Simulation summary

compound, symmetry, case, method, remark, result
amorphous InGaZnO₄, -, "O atom (neighbours Ga at 1.87 Å (which has 4 O), Zn at 1.96 Å (4 O), Zn at 2.14 Å (4 O), Ga at 2.24 Å (5 O)), undefected host, quenched structure no. 6, broadening width 1 eV, energies corrected to reproduce the experimental peak in ZnO", r2SCAN with a full core hole, not checked against measurements; a learned potential made the glass, peak cross-section of the O K-edge absorption (1st of 3 peaks) 1.28 Mb; peak cross-section of the O K-edge absorption (2nd of 3 peaks) 0.83 Mb; peak cross-section of the O K-edge absorption (3rd of 3 peaks) 0.37 Mb
SiHF on (131)-oriented C54 TiSi₂ with a mixed Si/Ti terminating layer (crystal axes chosen so that a < b < c), -, -, r2SCAN+rVV10//rev-vdW-DF2, "the same calculation in rev-vdW-DF2 missed its lab check; some starts fell apart, so it may be short-lived", "formation energy (against HF(g), SiH4(g) and H2(g)) -2.53 eV"
"tetragonal (P42/nmc) ZrO₂ co-doped with Y on 6.25% and Ge on 3.12% of the cation sites, with compensating vacancies on 1.56% of the O sites", -, "stress-free, Zr₂₉Y₂GeO₆₃ SQS supercell, one configuration", r2SCAN+rVV10, -, mean Bader charge of Y 2.27 e; mean Bader charge of Zr 2.69 e; mean Bader charge of Ge 2.49 e; mean Bader charge of O -1.35 e
bare TiN(100), -, "reaction [C4H11O3Si]* + Ru(tmm)(CO)3 → [C4H11O3Si]Ru(tmm)(CO)2* + CO (Ru(tmm)(CO)3 = tricarbonyl(trimethylenemethane)ruthenium) at a full inhibitor layer of butyltrihydroxysilane (bound by Si(nBu)(OH)3 → SiC4H11O3* + ½ H2; 5.6 per nm²), 1.78 nm² cell", rev-vdW-DF2//r2SCAN+rVV10, "not checked against measurements; from a constrained structure, not a true saddle", transition-state energy (relative to the separated reactants) 8.10 eV
"adsorbed SiH₃SiHSiH₃ on NiSi(111) (mixed Ni/Si termination, 2.6 Si/nm² preadsorbed)", -, slab cell with a surface area of 1.16 nm², optB88-vdW//rev-vdW-DF2, the same calculation in rev-vdW-DF2 missed its lab check on clean surfaces, formation energy (against SiH4(g) and H2(g)) -0.90 eV; change in adsorption energy from the clean surface (positive if weaker) 0.30 eV
gas-phase dissociative electron attachment e⁻ + GeF4(NHMe2) → GeF4⁻ + HNMe2, -, -, PBE0-D3(BJ)//ωB97X-D3(BJ), not checked against measurements, thermochemical threshold energy at 0 K -0.54 eV
gaseous GaCl2I⁺, -, "doublet, cation of: dichloroiodogallium", ωB97X-D3(BJ), -, Ga-Cl distance (center to ligand) 2.063 Å; Ga-I distance 2.619 Å; Cl-Ga-Cl angle 144 degrees; Cl-Ga-I angle 108 degrees
gas-phase dissociation SiH(NMe2)2⁻ → Si(NMe2)2 + H⁻, -, -, ωB97M-V//ωB97X-D3(BJ), not checked against measurements, dissociation energy at 0 K 2.10 eV
α-cristobalite SiO₂(101) slab bearing 4.9 single silanols (≡Si-OH) per square nanometer of surface, -, "band of the wag of SiH2 bonded to two O (mixed with the Si-O stretch of OH bonded to Si; one mode per cell) at the reacting site after the step O-SiH3* + H2O → O-SiH2(OH)* + H2 (earlier: SiH3(NiPr2) binds at O-H and loses NiPr2 as HNiPr2), 1.6 nm² per periodic cell", GGA-PBEsol, not checked against measurements; the product may have lower forms, "infrared intensity (per cell, field normal to the surface) 15 km/mol"
the reaction Al(CH3)3Br* → Al(CH3)3* + Br* on W(110), -, -, harmonic transition-state theory on rev-vdW-DF2, "this method missed its lab check on barriers; a bond is so stretched that an adsorbate may be little more than its pieces; no saddle, as the path falls straight to the products; further bonds break past the saddle", log10 of the forward rate constant in s⁻¹ (200 °C) 11.3; log10 of the forward rate constant in s⁻¹ (300 °C) 11.5; log10 of the forward rate constant in s⁻¹ (400 °C) 11.7
AlTa₂C MAX phase, -, "monocrystalline, zero surface specularity, mean over crystallographic orientations", RPBE + a Boltzmann size-effect model, not checked against measurements; its bulk resistivity comes from a calculation that missed its lab check, square-wire resistivity at 295 K (5 nm wide) 72.4 μΩ cm; square-wire resistivity at 295 K (10 nm wide) 48.1 μΩ cm; square-wire resistivity at 295 K (20 nm wide) 35.8 μΩ cm; square-wire resistivity at 295 K (50 nm wide) 28.7 μΩ cm
tetragonal rutile SnO₂, -, "indium substituting for tin neighboring a missing oxygen atom, charge +1, atom: O with 2 Sn at 1.99 to 2.12 Å and 1 In at 2.09 Å, 2.1 Å from the defect", HSE06 ΔSCF on r2SCAN geometries, such values missed their lab check, core-level O 1s binding-energy shift (relative to the perfect crystal) 0.54 eV
diamond (C), -, "magnesium substitutional, charge 0, spin 1, about C3v symmetry, nucleus: C with 4 C at 1.53 to 1.54 Å, 3.7 Å from the atom with the most spin, mean of 6 alike", HSE, -, isotropic ¹³C hyperfine coupling a 2.77 MHz; axial ¹³C hyperfine coupling b (A∥ = a + 2b) 0.77 MHz; net spin on the atom (in its Voronoi cell) 0.009 electrons; net s spin on the atom (in its PAW sphere) 0.001 electrons; net p spin on the atom (in its PAW sphere) 0.006 electrons
elementary step CHNH₂* → NH₂* + CH* on the Ru/Si-terminated (110) surface of RuSi in the CsCl structure type, -, -, harmonic transition-state theory on rev-vdW-DF2, this method missed its lab check on barriers, "log10 of the forward rate constant in s⁻¹ (200 °C) -1.6; log10 of the forward rate constant in s⁻¹ (300 °C) 0.8; log10 of the forward rate constant in s⁻¹ (400 °C) 2.5; log10 of the backward rate constant in s⁻¹ (300 °C, per site at unit coverages) 1.8"
polar orthorhombic (Pca21) HfO2 with Nb on 12.5% of the cation sites and N on 6.25% of the anion sites, -, "stress-free, one quasi-random Hf28Nb4O60N4 cell, uniform polarization reversal with oxygen crossing the cation planes, through Pbcm", r²SCAN, the same calculation in r2SCAN+rVV10 missed its lab check; real films switch at far lower fields, intrinsic coercive field from the path's steepest slope (forward) 17.7 MV/cm; intrinsic coercive field from the path's steepest slope (backward) 16.8 MV/cm
•Ga≡N3 defect near the interface of Si₃N₄ on polar-face GaN, -, "0.6 Å into the GaN from interface 1, the Ga face, (0001), of GaN against Si3N4, total charge +1, reaction: Ga-H + H on an anion → bare Ga + H2", HISS, one path at one site in one model; not checked against measurements, "energy of the initial state relative to the neutral dangling bond alone, H2 in the gas and a hole at the valence edge of GaN -4.08 eV; energy of the transition state relative to the neutral dangling bond alone, H2 in the gas and a hole at the valence edge of GaN -2.62 eV; energy of the final state relative to the neutral dangling bond alone, H2 in the gas and a hole at the valence edge of GaN -3.08 eV"
dissociation of SbOBr₃⁻ into SbBr₃ and O⁻ in the gas phase, -, -, ωB97M-V//ωB97X-D3(BJ), not checked against measurements, dissociation energy at 0 K 4.00 eV
orthorhombic ScSi, "Cmcm, No. 63", Si excess of 0.2 at.%, PBEsol + transition-state theory with r2SCAN vibrations, the same calculation in r2SCAN missed its lab check on diffusion in compounds; a lower path may exist, Arrhenius activation energy at 300 °C of the net-transport (not tracer) diffusivity of Si (along a) 2.51 eV; log10 of the net-transport (not tracer) diffusivity of Si in cm²/s at 100 °C (along a) -39.9; log10 of the net-transport (not tracer) diffusivity of Si in cm²/s at 300 °C (along a) -28.1; log10 of the net-transport (not tracer) diffusivity of Si in cm²/s at 400 °C (along a) -24.8
2-atom gold cluster on the (111) surface of copper, -, "lowest-lying isomer found, unreacted with the support", r2SCAN+rVV10, this method missed its lab check, binding energy per atom against isolated adatoms (positive if bound) 0.04 eV; energy to detach one atom as an isolated adatom 0.08 eV; energy per atom relative to the bulk metal 0.32 eV; binding energy per atom against free atoms (positive if bound) 3.50 eV
"orthorhombic antipolar ZrO₂ (space group No. 61, Pbca) containing aluminum on 6.25% and tantalum on 6.25% of its cation sites", -, "stress-free, Zr₂₈Al₂Ta₂O₆₄ SQS supercell, one configuration", r2SCAN+rVV10, not checked against measurements, theoretical band gap (counting any defect levels) 4.1 eV
gaseous tris(diethylamido)aluminium (Al(NEt2)3), -, "N atom (bonded to 2 C and Al; one of 3 alike), molecule in vacuo", PBEsol ΔSCF on r2SCAN+rVV10 geometries, "its lab check passed, but lacked some of these elements", "core-level N 1s binding energy (from the vacuum level, calibrated to one measured line) 403.18 eV; core-level N 1s binding-energy shift (relative to N bonded to 3 H in gaseous NH3) -2.34 eV"
(2×2)-O_hcp/Ru(0001) at θ_O = 0.25, -, "C atom (bonded to 3 H and C) of intact adsorbed EtSH, coverage 0.99 × 10¹⁴ cm⁻²", r2SCAN+rVV10, -, bond length C-H 1.09 Å; bond length C-C 1.51 Å; height above the adsorbate-free surface's top heavy atom 2.6 Å
"amorphous mixed oxide of indium, gallium and zinc in the atomic proportions 4:2:3", -, "In atom (bonded to 5 O; to 6 O without the defect; 2.19 Å from the defect) at an O vacancy (charge 0; the missing O was bonded to 3 In and 1 Zn; nearest metals In at 1.9 Å, In at 2.2 Å, Zn at 2.3 Å, In at 2.3 Å and Zn at 3.2 Å)", HSE06 on r2SCAN geometries, "such values missed their lab check, which had only other elements; a learned potential made the glass; it may ionize in a larger cell", quadrupole coupling C_Q of ¹¹⁵In 288 MHz
amorphous In-Zn-O with In:Zn = 1:3, -, "Zn atom (bonded to 4 O; 3.62 Å from the defect) at an O vacancy (charge 0; the missing O was bonded to 4 Zn; nearest metals Zn at 1.5 Å, Zn at 1.9 Å, Zn at 2.2 Å, Zn at 2.3 Å and Zn at 3.3 Å)", LAK on r2SCAN geometries, such values missed their lab check; a learned potential made the glass; includes a lasting rearrangement of the glass, quadrupole coupling C_Q of ⁶⁷Zn -18.1 MHz
Si(001)-(2×1):Cl, -, "reaction SiCl2(g) + Cl* → SiCl3* (insertion in a surface bond) at a surface Ge atom next to Ge, in-plane supercell area 2.36 nm²", ωB97M-V//r2SCAN+rVV10 with a CCSD(T) cluster correction, not checked against measurements, activation barrier (from the adsorbed state) 0.39 eV; transition-state energy (relative to the separated reactants) 0.08 eV; reverse barrier 2.12 eV; overall barrier (largest rise from any state to a later one) 0.39 eV
clean Si(001)-(2×1) with rebonded SB steps, -, "reaction SiH2Cl2(g) → SiHCl2* + H* (dissociative adsorption) at two neighbouring rebonded atoms at a step's foot (bare Si and bare Si), in-plane supercell area 4.73 nm²", transition-state theory on RPBE//r2SCAN+rVV10, "r2SCAN+rVV10 missed its lab check on barriers; the steps were kept buckled, though a level form with spins is lower in some methods", "log10 of the rate of crossing the barrier in s⁻¹ (from the gas at 1 Torr, per free site, 400 °C) -0.9; log10 of the rate of crossing the barrier in s⁻¹ (from the gas at 1 Torr, per free site, 600 °C) -0.3; log10 of the rate of crossing the barrier in s⁻¹ (from the gas at 1 Torr, per free site, 800 °C) 0.1; log10 of the rate of crossing the barrier in s⁻¹ (from the gas at 1 Torr, per free site, 1000 °C) 0.4"
the gas-phase addition WOF4 + H2 → WH(OH)F4, -, -, transition-state theory with Eckart tunneling on ωB97M-V//ωB97X-D3(BJ), not checked against measurements; may be far slower at low pressure, "log10 of the reaction probability per collision (100 °C, high-pressure limit) -29.6; log10 of the reaction probability per collision (200 °C, high-pressure limit) -24.2; log10 of the reaction probability per collision (300 °C, high-pressure limit) -20.6; log10 of the reaction probability per collision (400 °C, high-pressure limit) -18.0"
Zn-Zr co-doped wurtzite AlN with 16.7% Zn and 16.7% Zr on the cation sites, -, "(0001) film, equibiaxial strain +1%, one SQS realization (Al₃₂Zn₈Zr₈N₄₈), single polarization domain", GGA-PBEsol, the same calculation in r2SCAN+rVV10 missed its lab check, "piezoelectric constant d33,f of a clamped film (along its normal) 11.56 pm/V"
gas-phase reaction Nb(OEt)5 + H2 → NbH(OEt)4 + EtOH, -, -, PBE0-D3(BJ), not checked against measurements; the saddle lies below the separated products, "activation enthalpy at 298 K (one step, from separated reactants) 99.2 kJ/mol; activation entropy at 298 K and 1 bar (one step, from separated reactants) -128 J/(mol K)"
tetragonal Pd₂YSi₂, "I4/mmm, No. 139", -, RPBE, not checked against measurements, ballistic conductance per area (across the (001) plane) 0.807 ×10¹⁵ S/m²; ballistic conductance per area (across the (100) plane) 0.548 ×10¹⁵ S/m²; ballistic conductance per area (across the (110) plane) 0.532 ×10¹⁵ S/m²; ballistic conductance per area (across the (101) plane) 0.610 ×10¹⁵ S/m²; ballistic conductance per area (across the (111) plane) 0.559 ×10¹⁵ S/m²; ballistic conductance per area (mean over all planes) 0.652 ×10¹⁵ S/m²
t-phase ZrO₂ (space group P42/nmc) with 6.25 cation% Ti, -, "polar-phase (111) in-plane lattice, ε∥ = +2%, this phase in its lowest-energy epitaxial orientation, single quasirandom Zr₃₀Ti₂O₆₄ supercell", HSE06 on r2SCAN+rVV10 geometries, not checked against measurements, highest filled level relative to the polar Pca21 film's (aligned at the anions) -0.14 eV; lowest empty level relative to the polar Pca21 film's (aligned at the anions) 0.28 eV
aqueous cleavage of the Ge-Si bond of Ge(OSiH3)(SiH3)2-SiH3 (a cluster model of SiGe under its native oxide) by F⁻, -, "associative pathway, 3 additional explicit waters, etchant concentration 1 mol/L", r2SCAN-D4/SMD//B3LYP-D4, this method missed its lab check; the change with temperature is unreliable; ωB97M-V's barriers for Ge and SiGe are far above those from measured etch rates, "log10 of the Eyring rate per bond in s⁻¹ (80 °C, 1 mol/L of etchant) -10.1"